Computed values

r2SCAN run on Al4SnO8 [C2/m, #12], Pb on the Al site (6-fold site), 8.33% Pb doping finished: calculated largest eigenvalue gap in the neighborhood of the Fermi level = 2.073 eV, calculated occupied-unoccupied gap = 0.294 eV
PBE run on TiGe2 [Immm, #71], (010) surface, film 8.8 angstroms in thickness (remark: doubtful) finished: DOS within ~0.2 eV of EF = 0.465 states/eV per atom
PET-MAD-S 1.6 (machine-learned potential) run on K2TiF6 [P-3m1, #164] finished: E_f = -3.57 eV per atom
RPBE run on Co [Fm-3m], (111) surface, 15.9 Å film (remark: doubtful: it includes the strain energy of another functional's geometry) finished: surface energy = 2.27 J m-2 [lab value: Co (Fm-3m): mean surface energy = 2.282 J/m² (high temperature, near melting point)]
optB86b-vdW run on rock salt ZrC [Fm-3m, #225], neutral Zr vacancy, 32-atom supercell finished: DOS within ~0.4 eV of EF = 0.270 states/eV per atom
r2SCAN run on hexagonal Gd2O3 [P-3m1], (0001) surface, 11.7 Å film finished: maximum local spin moment = 6.835 μB
LDA run on MgCd3O4 [Cm], (010) surface, 5.3 Å film finished: electron affinity (EA) = 4.95 eV
PBEsol run on ordered Zr0.5Ti0.5Si [Pmn21, #31], (010) surface, film 6.8 angstroms in thickness finished: E_vac − EF = 2.25 eV
PBE run on ZrPtS2Se2, isolated sheet (remark: doubtful) finished: ionization potential (IP) = 5.61 eV
PBEsol run on LiLa3Ag4 [Im-3m, #229] finished: V/N = 24.6 Å^3/atom
optB88-vdW run on BaPtSi3 [I4mm, #107], neutral Pt vacancy, 25-atom supercell, referenced to the pure elements (remark: doubtful: it includes the strain energy of another functional's geometry) finished: formation energy E_f = 3.25 eV
SevenNet-0 (machine-learned potential) run on HfZr2CN2 [I4mm, #107], (110) surface, film 9.2 angstroms in thickness finished: surface energy = 1.22 J m-2
RPBE run on TiGeSi [F222], (110) surface, 4.3 Å film (remark: doubtful) finished: E_vac − EF = 3.80 eV
HSE06@PBE run on CdI2-type MgI2 [P-3m1] finished: calculated band-gap energy = 4.39 eV
PBEsol run on CsLiS [P63/mmc, #194], (11-20) surface, film 6.4 angstroms in thickness finished: surface energy = 0.37 J m-2
PBEsol run on Nb2O5 [Pmmn, #59] finished: E_f = -2.76 eV per atom [lab value: Nb2O5 (phase not stated): formation enthalpy = -462.96 kcal/mol (298 K)]
LDA run on HfTaSe4 [P2/m, #10], isolated sheet, 4-layer slab finished: cleaving energy = 0.38 J m-2
r²SCAN+rVV10 run on ScGeBi3Te7 [P3m1, #156], neutral Te vacancy (site 4 of 7), 36-atom supercell finished: calculated largest eigenvalue gap in the neighborhood of the Fermi level = 0.384 eV, calculated occupied-unoccupied gap = 0.384 eV
PBEsol run on Ge2Si [P3m1], neutral Si vacancy (site 2 of 2), 24-atom cell finished: calculated occupied-unoccupied gap = 0.000 eV
PBE run on HfTi5N6 [C2/m, #12], (100) surface, film 19.4 angstroms in thickness finished: E_vac − EF = 2.90 eV
PBE run on phenacite-type Ge3N4, Ga on the Ge site, site fraction 1/12 finished: ΔE_sub = 0.79 eV
PBE run on ordered Ga0.5Al0.5N [P3m1, #156], (11-20) surface, film 9.5 angstroms in thickness finished: ionization potential (IP) = 5.80 eV
r2SCAN run on ordered SrZr0.5Ti0.5O3 [P4/mmm, #123] finished: E_f = -3.53 eV per atom
LDA run on bct C [I4/mmm], neutral C interstitial, 32-atom cell, from the pure elements finished: formation energy E_f = 9.77 eV
r2SCAN run on IrCo2Ni [Pmmm] (remark: not the ground state) finished: net spin moment = 1.38 μ_B/atom
rev-vdW-DF2 run on HfSiTe, Se on the Te site in a sheet, biaxially strained in plane by +0.5%, doped at 1 in 8 (remark: doubtful) finished: DOS within ~0.4 eV of EF = 0.259 states/eV per atom
PBEsol run on Rb3InS3 [C2/m, #12], neutral In vacancy, 28-atom supercell finished: net spin magnetization integrated over the cell = 0.999 μB, maximum local spin moment = 0.238 μB
PBEsol+D3(BJ) run on Al2CS [R3m, #160], (11-20) surface, film 5.2 angstroms in thickness (remark: doubtful: it includes the strain energy of another functional's geometry) finished: surface energy = 1.71 J m-2
LDA (VWN) run on L21 MnAu2Al, (110) surface, film 9.0 angstroms in thickness finished: DOS within ~0.2 eV of EF = 0.496 states/eV per atom, degree of spin polarisation around EF = -29.16 %, maximum local spin moment = 4.021 μB
LDA run on NiAs-type NiS, (11-20) surface, film 6.8 angstroms in thickness finished: DOS within ~0.4 eV of EF = 1.029 states/eV per atom
PBE run on LuAl3O6 [Cm, #8] finished: mean interatomic distance between aluminum and its 4 nearest neighbouring atoms = 1.850 Å
LAK run on ZrWC [P3m1, #156] finished: DOS within ~0.4 eV of EF = 0.369 states/eV per atom